Simulation summary

Q: What does GW (G0W0@PBE) give for YAlN2 in R-3m?
A: The theoretical band gap is 1.47 eV.

Task: estimate the PBE0@PBE result for GaInB2N4 in P2/m.
Answer: theoretical band gap 3.45 eV

Q: What does DFT (PBEsol) give for CuInW2O8 in C2/c?
A: The theoretical band gap is 0.70 eV.

Q: What does DFT (PBE) give for BaSrZr2O6 in P4/mmm ((001) biaxial strain, ε∥ = +3.6%, ε⊥ = 0)?
A: The theoretical band gap is 2.93 eV.

Task: estimate the PBE0 result for WMoSi4 in P2 (remark: doubtful: the step to a band edge, which was taken from another method's bands, may not hold here).
Answer: theoretical band gap 1.04 eV

Task: estimate the B3LYP result for Sn3S4Se2 in P-3m1 (+0.75% biaxial strain in the (0001) plane).
Answer: theoretical band gap 1.92 eV

Task: estimate the DFT (PBE) result for TaNbCo6 in P-6m2 (-1.2% biaxial strain in the (0001) plane).
Answer: theoretical band gap 0.00 eV

Q: What does PBE0 give for In2PSb in P-4m2?
A: The theoretical band gap is 0.84 eV.

Q: What does r2SCAN+rVV10 give for HfZr2S3Se3 in P3m1 (uniaxial [11-20] strain of -4.5%, laterally clamped)?
A: The theoretical band gap is 0.29 eV.

Task: estimate the DFT (PBE) result for InAsS2 in P-6m2 (cell parameters taken from InSbS2).
Answer: theoretical band gap 0.00 eV

Task: estimate the HSE06 hybrid DFT result for PbCdS2 in P3m1 (at 0.5 GPa).
Answer: theoretical band gap 1.88 eV

Q: What does DFT (PBE) give for Cs3BrI2 in I4/mmm ((001) biaxial strain, ε∥ = -2.25%, ε⊥ = 0)?
A: The theoretical band gap is 4.05 eV.

Q: What does r2SCAN+rVV10 give for TiRuAgAl in F-43m?
A: The theoretical band gap is 0.00 eV.

Q: What does DFT (PBEsol) give for PbGeO3 in Cm (uniaxial strain ∥ [100]: -2%)?
A: The theoretical band gap is 0.00 eV.
In experiments on PbGeO3 (phase not stated), the optical gap is 3.94 eV (powder, nanostructure, flower-like microstructures of nanorods 100-300 nm wide, optical absorption edge).

Q: What does HSE06 hybrid DFT give for SiWO5 in I4mm?
A: The theoretical band gap is 3.09 eV.

Task: estimate the MS2 result for Ag3TaSe2Te2 in Cmm2.
Answer: theoretical band gap 1.33 eV